We ran transition-state theory with Eckart tunneling on ωB97M-V//ωB97X-D3(BJ) on the gas-phase protolysis Ta(N(CH3)2)5 + N2H4 → Ta(N(CH3)2)4(NH2NH) + HN(CH3)2 (remark: this method missed its lab check on rates) and found that its log10 k at 100 °C (high-pressure limit, k in cm³ molecule⁻¹ s⁻¹) is -18.4, its log10 k at 200 °C (high-pressure limit, k in cm³ molecule⁻¹ s⁻¹) is -17.8, its log10 k at 300 °C (high-pressure limit, k in cm³ molecule⁻¹ s⁻¹) is -17.4 and its log10 k at 400 °C (high-pressure limit, k in cm³ molecule⁻¹ s⁻¹) is -17.0.
When the gas-phase reaction between TiBr4 and GeH2 yielding the insertion product Ti(GeH2Br)Br3 is calculated with transition-state theory with Eckart tunneling on PBE0-D3(BJ)//ωB97X-D3(BJ) (remark: the same calculation in ωB97M-V missed its lab check on rates; overstated, as the saddle lies below the reactants; may be far slower at low pressure), the log10 k at 100 °C (high-pressure limit, k in cm³ molecule⁻¹ s⁻¹) is -9.6, the log10 k at 200 °C (high-pressure limit, k in cm³ molecule⁻¹ s⁻¹) is -9.9, the log10 k at 300 °C (high-pressure limit, k in cm³ molecule⁻¹ s⁻¹) is -10.4 and the log10 k at 400 °C (high-pressure limit, k in cm³ molecule⁻¹ s⁻¹) is -10.7.
When the gas-phase ligand exchange Ru(MeCp)2 + Al(CH3)3 → Ru(MeCp)(CH3) + Al(MeCp)(CH3)2 is calculated with transition-state theory with Eckart tunneling on PW6B95-D3(BJ)//ωB97X-D3(BJ) (remark: not checked against measurements; in ωB97M-V at 300 °C it's limited by the products' separation, so only an upper bound; one step's saddle wasn't found in DFT), the log10 k at 100 °C (high-pressure limit, k in cm³ molecule⁻¹ s⁻¹) is -48.3, the log10 k at 200 °C (high-pressure limit, k in cm³ molecule⁻¹ s⁻¹) is -39.6, the log10 k at 300 °C (high-pressure limit, k in cm³ molecule⁻¹ s⁻¹) is -33.9 and the log10 k at 400 °C (high-pressure limit, k in cm³ molecule⁻¹ s⁻¹) is -29.8.
We ran transition-state theory with Eckart tunneling on PW6B95-D3(BJ)//ωB97X-D3(BJ) on the gas-phase reaction Ir(hfac)(CO)2 + CH3CH2I → Ir(C2H5)(hfac)I(CO)2 (hfac: hexafluoroacetylacetonate) (remark: the same calculation in ωB97M-V missed its lab check on rates; may be far slower at low pressure; backside and radical paths weren't searched) and found that its log10 k at 100 °C (high-pressure limit, k in cm³ molecule⁻¹ s⁻¹) is -34.4, its log10 k at 200 °C (high-pressure limit, k in cm³ molecule⁻¹ s⁻¹) is -30.4, its log10 k at 300 °C (high-pressure limit, k in cm³ molecule⁻¹ s⁻¹) is -27.7 and its log10 k at 400 °C (high-pressure limit, k in cm³ molecule⁻¹ s⁻¹) is -25.9.